DFT results

| formula | space group | theory | net magnetic moment μ [μB/atom] |
|---|---|---|---|
| monoclinic BeLi4B2N4 | P2 | r²SCAN | 0.0 |
| Na3SrTaO5 | P-1 | r²SCAN | 0.0 |